Simulation summary

| formula | symmetry | system | functional | remark | result |
|---|---|---|---|---|---|
| antiparallel bilayer of GaSe-type AlSe on PtSe2 midway between AbC AccA and AbC BaaB stacking | - | registry given bottom first, anions in caps, strained to a shared lattice constant a | rev-vdW-DF2 | not checked against measurements | electrostatic potential offset between vacuum plateaus (top minus bottom) 206.3 mV |
| a free-standing (01-11) film of 6 cation layers cut from hexagonal (P-3m1) La2O3 | - | indexed on a 3.9 × 3.9 × 6.1 Å cell, 2×1 cell, with 3 HF taken up on each face per 55 Å² cell | r2SCAN+rVV10 | not checked against measurements | specific surface energy (mean of both faces, relative to the crystal and free HF at 0 K) -1.0 J/m^2; energy relative to bulk h-phase (P-3m1) and molecular HF at 0 K -273.3 meV per cation; integral adsorption energy per HF, starting from the uncovered film (negative for exothermic uptake) -2.154 eV |
| bixbyite In2O3 | Ia-3 | Mg on In's site next to N on O's site, charge +1, spin 1/2, on the In site with 6 O at a mean 2.19 Å, about C1 symmetry, nucleus: In with 5 O at 2.12 to 2.24 Å and 1 N at 2.29 Å, 2.29 Å from the atom with the most spin | HSE06 | the sign means little, as η is near 1 | ¹¹⁵In nuclear quadrupole coupling constant 110 MHz; electric field gradient asymmetry parameter 0.99 |
| gaseous MoH(SiCl3)Cl4 | - | - | ωB97X-D3(BJ) | - | μ 1.11 D |
| α-cristobalite SiO2(101) with a single-silanol surface concentration of 4.9 × 10¹⁴ cm⁻² | - | reaction O-H* + Ti(NEtMe)4 → O-Ti(NEtMe)3* + HNEtMe (first ligand exchange), cell area 1.63 nm² | rev-vdW-DF2//r2SCAN+rVV10 | not checked against measurements | E(pre-reaction complex) − E(surface) − E(gas-phase reactant) -1.09 eV; E(separated products) − E(separated reactants) -1.32 eV; reaction energy from separated reactants to separated products at the most favorable site found -1.69 eV; reaction energy ΔE from non-interacting reactants to adsorbed products, desorption not included -1.68 eV; desorption energy of the gas-phase product 0.35 eV |
| 4H-silicon carbide | - | Cl substitutional on C paired with the H interstitial, at the h site of C, total magnetic moment 0 μ_B for q = 0 and 1 μ_B for q = -1 | HSE06 | a lower electronic state was found; depends on the cell's size; such values missed their lab check | emission FWHM at 0 K for hole capture in charge state -1 0.40 eV |
| alpha-alumina | #167 | Cd substitutional on Al, charge 0, spin 1/2, about C1 symmetry, nucleus: O with 3 Al at 1.82 to 1.95 Å and 1 Cd at 2.23 Å, 2.67 Å from the atom with the most spin | HSE06 | - | smallest-magnitude principal value of the ¹⁷O hyperfine tensor 5.26 MHz; intermediate-magnitude principal value of the ¹⁷O hyperfine tensor 5.47 MHz; oxygen-17 hyperfine interaction tensor eigenvalue farthest from zero -23.3 MHz; core-polarisation term of the isotropic ¹⁷O HFCC 7.79 MHz |
| hydrolytic cleavage of the molybdenum–oxygen bond of the MoO3 model compound MoO2(OH)-OMoO2OH by H3O⁺ in aqueous acid | - | with 1 more explicit water and 1 M etchant, by hydrolysis | ωB97M-V/SMD//B3LYP-D4 | this method missed its lab check; the change with temperature is unreliable; rough, as its top isn't a saddle; the metal has fewer neighbors than in many solids, so may react far more easily than its film; the metal may hold too few waters; with so few waters the barrier may be far off; ωB97M-V's barriers on metals are below measured ones; forms with a further bridge, which can be much lower, were left out | ΔG‡ at 80 °C (maximum rise in G from the reactants or any prior minimum) 63.9 kJ/mol; base-10 logarithm of the per-bond Eyring rate in s⁻¹ at 80 °C and an etchant concentration of 1 mol L⁻¹ 3.4; ΔG‡ at 160 °C (maximum rise in G from the reactants or any prior minimum) 78.1 kJ/mol; base-10 logarithm of the per-bond Eyring rate in s⁻¹ at 160 °C and an etchant concentration of 1 mol L⁻¹ 3.5 |
| gaseous AsCl2(OtBu) | - | name: (tert-butoxy)dichloroarsine | binary-encounter-Bethe (BEB) theory on G0W0 levels//ωB97X-D3(BJ) | not checked against measurements | electron-impact total ionization cross section (TICS) at 100 eV 22.8 Å²; electron-impact total ionization cross section (TICS) at 200 eV 17.8 Å²; electron-impact total ionization cross section (TICS) at 500 eV 10.4 Å²; electron-impact total ionization cross section (TICS) at 1000 eV 6.24 Å² |
| amorphous 4:1:1 indium-gallium-zinc oxide | - | In atom (bonded to 6 O; 2.68 Å from the defect) (the lower in coupling of 2 such) at interstitial H (charge +1; as a hydroxyl; nearest metals In at 2.6 Å, In at 2.7 Å, In at 2.7 Å, In at 3.0 Å and In at 3.1 Å) | LAK on r2SCAN geometries | such values missed their lab check, which had only other elements; a learned potential made the glass | ¹¹⁵In NQCC (C_Q) -199 MHz |
| ordered Hf0.5Zr0.5O2 | #7 | Ga substitutional on Hf paired with a Ta substitutional on Hf, polar orthorhombic phase, Hf and Zr in alternate (001) planes, charge -2, atom: O with 1 Ta at 1.90 Å, 2 Zr at 2.13 to 2.23 Å and 1 O at 2.43 Å, 1.9 Å from the defect | r2SCAN ΔSCF | such values missed their lab check | ΔE_B(O 1s) relative to the same site in the perfect lattice -0.78 eV; O 1s BE shift referenced to the mean over O sites in the pristine host -0.56 eV; initial-state component of the oxygen 1s XPS chemical shift, referenced to the same crystallographic site in the defect-free host -0.53 eV; ΔE_B(O 1s) due to final-state effects (vs. the same site in the pristine host) -0.25 eV |
| amorphous In-Ga oxide (In:Ga = 1:2) | - | In atom (bonded to 6 O; 3.90 Å from the defect) at an O vacancy holding one H (charge -1; as H on metal; the missing O was bonded to 3 Ga; nearest metals Ga at 1.6 Å, In at 2.2 Å, Ga at 2.3 Å, Ga at 2.9 Å and Ga at 3.4 Å) | r²SCAN | not checked against measurements; a learned potential made the glass; metals trap two of the electrons, and in HSE06 such forms are almost never as stable as charge +1; without the cell's charged background, about 0.2 eV higher per unit of positive charge; with the core hole its sign may differ | initial-state In 1s core-level binding energy shift relative to the In average in the defect-free film -0.71 eV; In 1s BE shift (initial state only, same atom, defective minus pristine) -0.38 eV |
| bare monoclinic HfO2(-111) slab | - | recoil ejection of O from the surface, single trajectory, 16.11 eV given to the O on top of the slab (2 O-Hf bonds to the surface), directed 50° off the outward normal along a random unobstructed azimuth, 1.31 nm² lateral cell, 0 K | r2SCAN molecular dynamics | - | peak retarding force on the recoiling oxygen atom 4.92 eV/Å; outward normal displacement of O at peak force 0.51 Å; ejection angle from the surface normal as the O clears the surface 68 °; lateral translational energy of O upon detachment from the surface 5.06 eV; kinetic energy in the slab upon escape of the oxygen atom 0.48 eV; maximum displacement magnitude among slab atoms when the O recoil has just cleared the surface 0.34 Å |
| a bilayer of H-WSTe (Te-W-S from the bottom) on H-WSTe (S-W-Te from the bottom) midway between AbA BcB and AbA CaC stacking | - | sites lettered from the bottom, anions in capitals | optB86b-vdW | not checked against measurements; sensitive to the choice of valence shells | E − E(AbA BcB) 14.62 meV per unit cell; vdW gap d_vdW (atomic plane to atomic plane) 3.722 Å |
| cubic calcium fluoride | - | interstitial Ti diffusion, path: the lowest for long-range travel, charge +2 | PBEsol | not checked against measurements | activation barrier for hopping 3.22 eV; activation volume for migration (positive when the barrier increases with pressure) 11.9 Å³ |
| reaction Al(CH3)* → Al* + CH3* on Al-terminated Al3Ta(110) precovered with 17.2 Al per nm² | - | supercell area of 1.4 nm² | rev-vdW-DF2 | this method missed its lab check on clean surfaces' barriers; the surface itself rearranges; the saddle has no imaginary mode on a rigid slab | E_a,rev (from separately adsorbed products) 0.25 eV |
| wurtzite AlN | P63mc | B on Al's site | HSE06 | - | B–N nearest-neighbour bond length for charge +1 1.53 Å; displacement of B from the lattice site in charge state +1 0.48 Å |
| TiN(111) with a full layer of O on the sites of the next N layer and H on one O in three | - | band of the symmetric Ti-O stretch of O bonded to three Ti (the lower in wavenumber of 2 such; 7 modes per cell), 0.9 nm² surface cell | PBEsol | such values missed their lab check in r2SCAN+rVV10; an idealized termination | intensity-weighted ⟨ν̃_harm⟩ 526 cm⁻¹ |
| process HF + GeF(OH)(GeH3)2 → GeH4 + GeF2(OH)(GeH3) in the aqueous phase | - | pure water as a continuum only, non-dissociated solutes at 1 mol/L | r2SCAN-D4/SMD//B3LYP-D4 | checked against only a few measurements; the continuum hydrates HF too weakly | free-energy change ΔG from reactants to products at 25 °C -53.5 kJ/mol |
| Si0.5Ge0.5(100) in which the dimer Si carries OH and the dimer Ge carries H, alternating sides along the row | - | band of the Si-O stretch of OH bonded to Si (mixed with the bend of OH bonded to Si; motion of the slab's own bonds; the lower in wavenumber of 2 such; 3 modes per cell) at the reacting site before the step O-H* + SiMe3(NMe2) → O-SiMe3* + HNMe2, 1.2 nm² surface cell | rev-vdW-DF2 | not checked against measurements; one random arrangement of the alloy | I_IR per cell (E ⊥ surface) 200 km/mol |
| hafnon (hafnium silicate) | - | Ti substitutional on Hf paired with the H interstitial, energetically preferred configuration in each charge state | DD-r2SCAN | not checked against measurements | relaxation volume of the defect with charge +1, electron chemical potential at the VBM -4.3 Å³; Ω_rel for q = +1 with E_F at the conduction-band minimum -0.4 Å³; formation energy shift per percent of tensile biaxial (001) strain, q = +1, at E_F = E_V 98 meV/%; rate of change of the formation energy with uniaxial-stress tensile strain along [100], q = +1, Fermi energy at the valence band edge, lowest value over orientations 2 meV/%; upper limit over orientations of the formation energy vs. tensile strain slope, uniaxial stress along [100], charge +1, Fermi energy at the valence band edge 90 meV/% |
| F⁻-induced Si–N bond scission in Si(OH)3-NHSiH3 (a cluster representing silicon nitride) in water | - | with 6 extra explicit water molecules and 1 M etchant, via an associative route | ωB97M-V/SMD//B3LYP-D4 | this method missed its lab check; in ωB97M-V/SMD it lies below a neighboring minimum, so is no barrier from that side | ΔG(TS3, H transfer) vs. separated reactants at 25 °C 37.5 kJ/mol; free energy of the Si–N bond-breaking transition state TS4 relative to the isolated reactants at 25 °C 25.3 kJ/mol |
| surface reaction HCHO(ads) → HCO(ads) + H(ads) on Cp-covered Mo(110) (2.3 Cp nm⁻²) | - | supercell area of 1.75 nm² | rev-vdW-DF2 | this method missed its lab check on clean surfaces' barriers | activation barrier relative to the adsorbed reactant 0.35 eV; E_a,rev (from separately adsorbed products) 0.74 eV |
| F_O defect in a-In-Ga-Zn-O with a cation ratio of In:Ga:Zn = 2:1:1 | - | at the oxygen site bound to gallium at 1.86 and 1.90 Å and to indium at 2.05 Å before defect formation | r²SCAN | a learned potential made the glass; not checked against measurements; one site in one model; includes a lasting rearrangement of the glass | Fermi level, counted upwards from the conduction band minimum, at which the ion takes two electrons and parts into a neutral O vacancy and a distant ion (charge +1) 0.59 eV |
| amorphous gallium-zinc oxide (1:1 Ga:Zn) | - | O atom (bonded to 1 Ga and 2 Zn; to 1 Ga and 3 Zn without the defect; 2.36 Å from the defect) at interstitial H (charge +1; as a hydroxyl; nearest metals Ga at 2.4 Å, Zn at 2.6 Å, Ga at 2.7 Å, Zn at 2.9 Å and Ga at 3.1 Å) | r²SCAN | not checked against measurements; a learned potential made the glass; without the cell's charged background, about 0.2 eV higher per unit of positive charge; with the core hole its sign may differ | initial-state O 1s core-level binding energy shift relative to the O average in the defect-free film -0.21 eV; O 1s BE shift (initial state only, same atom, defective minus pristine) -0.38 eV |
| an extra Mo atom in amorphous ZrSiO4 | - | charge 0, mean over cells' lowest sites | r2SCAN+rVV10 on r2SCAN geometries | not checked against measurements; a learned potential made the glass | solution energy referenced to bulk Mo 3.38 eV; solution energy relative to a free molybdenum atom -2.61 eV |
| rutile TiO2 | P42/mnm | Al on Ti's site, net spin 2 μB at charge +1 and 1 μB at charge 0 | HISS | depends on the cell's size; from an extrapolated curve; such barriers missed their lab check, and real ones can be far lower | electron capture barrier E_b (classical, CCD, initial charge state q = +1) 0.56 eV; Marcus barrier for electron capture in charge state +1 0.46 eV |
| amorphous Ta2O5 with 4.7 OH groups/nm² | - | O atom (in C4H10AlO; bonded to C and Al; accepting an H bond from O) of the adsorbed product of the step O-H* + AlMe2(OiPr) → O-AlMe(OiPr)* + CH4, θ = 0.79 nm⁻² | r2SCAN+rVV10 | one small patch, and a learned potential made the glass; the surface is metastable, as it has a lower form; the product may have lower forms | r(O-C) 1.43 Å; r(O-Al) 1.74 Å; H-to-acceptor distance in the hydrogen bond received from oxygen 1.64 Å; vertical distance above the highest heavy atom of the adsorbate-free surface 1.1 Å |
| hydrogen-passivated Si(100)-2×1 surface with a single H on every dimer atom | - | C atom (in C5H12CuNO; bonded to 3 H and N; one of 2 alike) of the adsorbed product of the step Si-H* + Cu(dmap)2 → Si-Cu(dmap)* + Hdmap (dmap = 1-dimethylamino-2-propoxo), θ = 0.85 nm⁻² | HSE06 ΔSCF on r2SCAN+rVV10 geometries | not checked against measurements; the product may have lower forms | E_B(C 1s) − E_B(C 1s of C bonded to 4 H in gas-phase CH4) -0.22 eV |
| O dangling bond (backed by two Hf) with F in place of the O near the interface of amorphous HfO2 on monolayer WS2 | - | 1.4 Å deep in a-HfO2, measured from interface 2 | r2SCAN+rVV10 | one site in one model; not checked against measurements | passivation reaction energy (negative if exothermic) exchanging atoms with F2 molecules and O2 molecules (Fermi level at mid-gap of monolayer WS2) -2.34 eV |
| monoclinic zirconia | #14 | Ge substitutional on Zr paired with a Nb substitutional on Zr, charge -2, spin 1/2, about C1 symmetry, nucleus: Nb with 7 O at 2.00 to 2.28 Å, part of the defect and with the most spin | PBEsol on HSE06 geometries | not checked against measurements | ⁹³Nb quadrupole coupling constant e²Qq/h -95.3 MHz |
| Nb4N3 | #139 | Ga interstitial | PBEsol on r2SCAN geometries | not checked against measurements | solution energy of Ga relative to bulk Ga 3.56 eV |